compound; symmetry; system; functional; γ_surf [J m⁻²]
B6 Ba2 Cd1 O12(10-11) surface; R-3; top layer O, then O; r2SCAN meta-GGA; 0.61